Computed values

RPBE//rev-vdW-DF2 gives the reaction SiF2(CH3)2* → SiF(CH3)2* + F* on Pt(111) an apparent activation barrier, referenced to the gas-phase reactant of 1.86 eV.
r2SCAN+rVV10 predicts that a Cl atom (in Cl4Si2; bonded to Si) of reacted Si2Cl6 (split into Cl4Si2 (on N and Si) and 2 × Cl (on Si)) on bare β-Si3N4(0001) (coverage 0.67 per nm²) (remark: the surface is metastable, as it has a lower form; other products may be lower) has a d(Cl–Si) of 2.05 Å and a height z (z = 0 at the top heavy atom of the adsorbate-free surface) of 3.2 Å.
DFT-PBEsol predicts that TiO2:Sr (rutile, 1 Sr_Ti + 1 V_O in 12 f.u.) (most stable ordering identified (P1), optimized at zero stress, undistorted rutile axes labeled so that a ≤ b) (remark: not checked against measurements; the rutile cell is probably only metastable; the rutile cell is partly reconstructed; the rutile cell can't hold a distortion that may lower it; undoped rutile TiO2 comes out much too soft; includes local shifts around the defects) has a mean Ti polar displacement ⟨u_a⟩ of 0.224 Å, a site-averaged Ti polar displacement δ_b of 0.051 Å and an average Ti polar off-centering along c of 0.074 Å.
ωB97M-V//ωB97X-D3(BJ) predicts that the gas-phase reaction CoCp2 + Si(OCH3)(OSiH3)3 → Co(CH3O)Cp + Si(OSiH3)3(cyclo[CHCHCHCHCH]) (second reactant: a molecular model of a methoxy group; surface modeled: silica) (remark: not checked against measurements; another of the model's groups binds in the highest saddle, which may lie too low; spin-contaminated) has a doublet-path TS enthalpy at 298 K, elementary step 2 of 2, from separated reactants of 186.3 kJ mol⁻¹.
r2SCAN on HSE06 geometries gives a nearest-neighbor Ta_Hf–La_Hf pair in m-hafnium(IV) oxide (charge -1, spin 1/2, about C1 symmetry, nucleus: O with 1 Ta at 2.04 Å and 2 Hf at 2.08 to 2.13 Å, 2.04 Å from the atom with the most spin) (remark: in a test radical the isotropic part was over 25% off the all-electron value) a ¹⁷O A_iso of -0.28 MHz and an electron–nuclear dipolar coupling constant T for ¹⁷O (A∥ = A_iso + 2T) of -3.13 MHz.
HSE06 on r2SCAN geometries gives a Zn atom (bonded to 5 O at 1.97 to 2.31 Å) in a-InGaZnO (In:Ga:Zn = 1:1:2) (pristine, quenched model 8) (remark: such values missed their lab check; a learned potential made the glass) a ⁶⁷Zn quadrupole coupling constant (C_Q) of -20.0 MHz.
transition-state theory with Eckart tunneling on CCSD(T)//ωB97X-D3(BJ) gives the gas-phase reaction between ZrF4 and GeH3 yielding ZrF3 and GeH3F by abstraction (remark: not checked against measurements; its basis overbinds saddles with such heavy atoms, so the barrier is probably too low) a log₁₀[k_∞(100 °C)/(cm³ molec⁻¹ s⁻¹)] of -26.3, a log₁₀[k_∞(200 °C)/(cm³ molec⁻¹ s⁻¹)] of -23.1, a log₁₀[k_∞(300 °C)/(cm³ molec⁻¹ s⁻¹)] of -21.3 and a log₁₀[k_∞(400 °C)/(cm³ molec⁻¹ s⁻¹)] of -20.0.
DFT-HSE06 predicts that tetragonal P42/nmc ZrO2 with La substituting 6.25% of the cation sites and Cl substituting 3.12% of the anion sites (zero stress, one Zr30La2O62Cl2 special quasirandom structure (SQS)) (remark: not checked against measurements; the tetragonal cell is distorted, and is tetragonal only on average) has a calculated energy band gap (counting any defect levels) of 5.3 eV.
r2SCAN with a full core hole predicts that an O atom (neighbours Zn at 1.92 Å (which has 4 O), In at 2.04 Å (4 O), In at 2.11 Å (5 O); 3.0 Å from the defect) at an O vacancy (charge 0; the missing O was bonded to 2 In and 1 Ga; nearest metals Ga at 1.6 Å, In at 1.8 Å, In at 2.4 Å, Ga at 3.4 Å and In at 3.6 Å) in InGaZnO4 (amorphous, low density, 4.75 g/cm³) (1 eV smearing, energy calibration from the experimental ZnO peak position) (remark: not checked against measurements; a learned potential made the glass) has an O K-edge XANES peak height (absolute cross section, peak 1 of 3) of 0.94 Mb, an O K-edge XANES peak height (absolute cross section, 2nd of 3 peaks) of 0.66 Mb and a σ_abs at the 3rd of 3 O K-edge peaks of 0.39 Mb.
r2SCAN with HSE06 band edges predicts that the point defect Cr_i in rhombohedral yttrium oxide fluoride (space group R-3m) (remark: a lower state may be missing; less sure for a partly filled d or f shell; an unsure finite-size correction; the host's gap may be too narrow) has a (+2/+3) level relative to the valence band maximum of 2.74 eV and a (+2/+3) level's depth below the conduction band minimum of 3.90 eV.
r2SCAN+rVV10 predicts that CoCp2 adsorbed on bare GaN(10-10) (adsorbed as the whole molecule, 1.01 per square nanometre) (remark: not checked against measurements; partly dissociated, with a bond stretched by over 18%) has an E_ads (negative for stable adsorption) of -1.55 eV.
PBEsol on HSE06 geometries gives a nearest-neighbor Mg_Zr–C_O pair in monoclinic zirconium(IV) oxide (charge -1, spin 1/2, on the O site with 3 Zr at a mean 2.09 Å, about C1 symmetry, nucleus: Zr with 6 O at 2.10 to 2.29 Å and 1 C at 2.38 Å, 2.38 Å from the atom with the most spin) (remark: this charge is never the stable one) a ⁹¹Zr quadrupole coupling constant C_Q of -46.2 MHz and a local spin population from Voronoi analysis of 0.096 electrons.
r2SCAN+rVV10 gives a loss peak (mostly the O-H stretch of weakly hydrogen-bonded OH bonded to Si; the higher in wavenumber of 2 such) in the infrared difference spectrum (after less before, reacting groups only, field normal to the surface, 20 cm-1 line width) of the step O-H* + Si(nPr)(OMe)3 → O-Si(OMe)3* + C3H8 on α-cristobalite SiO2(101) with 4.9 single silanols per nm² (1.6 nm² cell) (remark: not checked against measurements; the product may have lower forms) an infrared (IR) absorption intensity lost per simulation cell, as for one line of the same height of 7.2 km/mol.
r2SCAN on r2SCAN+rVV10 geometries gives an unsupported (001) nanosheet of 6 cation layers taken from the Pbcn polymorph of TiO2 (isostructural with α-PbO2) (2×1 slab supercell, top and bottom each binding 3 H2O per 50 Å² cell, (hkl) in the 4.5 × 5.5 × 4.9 Å setting) (remark: not checked against measurements; these methods wrongly put other TiO2 phases below rutile) a formation energy from bulk rutile (P42/mnm) and free H2O molecules at 0 K of -4.6 meV per cation and an energy of the parent bulk crystal relative to bulk rutile (P42/mnm) of -19.5 meV per cation.
r2SCAN+rVV10 gives the band of the bend of OH bonded to two Al and Hf (the lower in wavenumber of 2 such; 2 modes per cell) at the reacting site after the step O-H* + HfCl4 → O-HfCl3* + HCl on OH-terminated α-Al2O3(0001) with 15.3 bridging OH nm⁻² (supercell cross-section 1.4 nm²) (remark: the product may have lower forms) a participation of the named motion in the band of 77 %.
ωB97M-V//ωB97X-D3(BJ) gives the gas-phase ion-pair formation e⁻ + RhCp(vtms) → RhCp⁻ + SiMe3(vinyl)⁺ + e⁻ (vtms: vinyltrimethylsilane) (remark: not checked against measurements) a reaction threshold energy from thermochemistry at 0 K of 10.69 eV.